Computed values

A surface Ti atom (bonded to 5 O, and to O of the adsorbate; 1.5 Å below the adsorbate-free surface's top heavy atom) beside the adsorbed product of the step O-Ti(OMe)3* + H2O → O-Ti(OH)(OMe)2* + MeOH (earlier: Ti(OMe)4 monomer binds at O-H and loses OMe as MeOH) on anatase TiO<sub>2</sub>(001) hydroxylated to 4.7 terminal OH groups/nm² (surface coverage 0.78 nm⁻²) was studied in r²SCAN on r²SCAN+rVV10 geometries (remark: the real surface's full reconstruction is left out; the product may have lower forms), where its Bader atomic charge q(Ti) in the electronic ground state equals 2.34 e and its net Bader charge of the core-ionized titanium atom, core-hole charge included equals 2.12 e.